## V2MnGe (vanadium manganese germanide) (Ama2)
r2SCAN results
per-atom electron population of the occupied V(3d) states: 4.0
occupied V 3d band centre relative to E_F: -1.87 eV
per-atom electron population of the occupied Mn(3d) states: 5.9
occupied Mn 3d band centre relative to E_F: -2.43 eV
per-atom electron population of the occupied Ge(4s) states: 1.4
occupied Ge 4s band centre relative to E_F: -9.97 eV

## Y8Si3Te3S (R-3m)
r2SCAN+rVV10 results
per-atom electron population of the occupied Y(4d) states: 2.0
occupied Y 4d band centre relative to E_F: -2.59 eV
per-atom electron population of the occupied Si(3p) states: 3.3
occupied Si 3p band centre relative to E_F: -1.83 eV
per-atom electron population of the occupied Te(5s) states: 1.6
occupied Te 5s band centre relative to E_F: -12.25 eV

## Ca2Au3P (calcium gold phosphide) (Pmm2)
r2SCAN results
per-atom electron population of the occupied Au(5d) states: 9.8
occupied Au 5d band centre relative to E_F: -4.77 eV
per-atom electron population of the occupied P(3p) states: 4.4
occupied P 3p band centre relative to E_F: -3.31 eV

## AgCd2GaSe4 (silver cadmium gallium selenide) (Cm)
r2SCAN+rVV10 results
per-atom electron population of the occupied Ga(4p) states: 1.7
per-atom electron population of the occupied Se(4p) states: 4.9
centre of gravity of the occupied Se 4p states with respect to the top of the valence band: -2.89 eV